DFT results

formula  symmetry  method  result
Al₂ZrS₅  C2/m  r2SCAN+rVV10  crystallographic density Dx 3.14 g/cc; E_compound − E_competing phases 34 meV/atom; cohesive energy of the solid 5.03 eV atom⁻¹
Hg4InAsSe4  R3m  r2SCAN+rVV10  crystallographic density Dx 7.54 g/cc; E_compound − E_competing phases 42 meV/atom; cohesive energy of the solid 2.21 eV atom⁻¹; density of states at the Fermi level 0.01 per eV per atom
Sn4Si  I41/a  r2SCAN meta-GGA  crystallographic density Dx 5.25 g/cc; E_compound − E_competing phases 68 meV/atom; cohesive energy of the solid 3.47 eV atom⁻¹; density of states at the Fermi level 0.00 per eV per atom
NaPdZn  Pnma  r2SCAN meta-GGA  crystallographic density Dx 5.80 g/cc; E_compound − E_competing phases 148 meV/atom; cohesive energy of the solid 2.46 eV atom⁻¹; density of states at the Fermi level 0.33 per eV per atom
Y4B3  P-3m1  r2SCAN meta-GGA  crystallographic density Dx 4.79 g/cc; E_compound − E_competing phases 64 meV/atom; cohesive energy of the solid 5.35 eV atom⁻¹
CoGaTaS₅  P3m1  r2SCAN+rVV10  crystallographic density Dx 5.51 g/cc; E_compound − E_competing phases 149 meV/atom; cohesive energy of the solid 4.70 eV atom⁻¹; density of states at the Fermi level 0.38 per eV per atom
TiNbSn₂  R-3m  r2SCAN meta-GGA  crystallographic density Dx 7.79 g/cc; E_compound − E_competing phases 14 meV/atom; cohesive energy of the solid 4.66 eV atom⁻¹; density of states at the Fermi level 0.55 per eV per atom
CaAgSi  Imm2  r2SCAN meta-GGA  crystallographic density Dx 4.75 g/cc; cohesive energy of the solid 3.65 eV atom⁻¹; density of states at the Fermi level 0.258 per eV per atom